Simulation summary

Task: estimate the RPBE on r²SCAN+rVV10 geometries result for a wurtzite-type Al0.67Sc0.33N(0001) capacitor with Ti-terminated TiN(111) electrodes at zero bias (8 cation planes thick, ordered alloy with zigzag chains of the rarer cation, rock-salt TiN strained to fit the film, abrupt single-domain model, polarized from bottom to top, with one N vacancy in the layer of cation plane 7 from the bottom, one per 55 Å², neutral cell) (remark: not checked against measurements; the electrode is strained by up to 5.6%).
Answer: vacancy formation energy (relative to N2 at 0 K, uncorrected) 3.35 eV

Task: estimate the dielectric-dependent range-separated hybrid r²SCAN result for the Sc adatom defect in free-standing monolayer MoSe2 (2H phase) (remark: such values missed their lab check).
Answer: transition level above valence band (+2/+1) 0.53 eV, transition level below conduction band (+2/+1) 1.91 eV and transition level relative to the vacuum level (+2/+1) -5.46 eV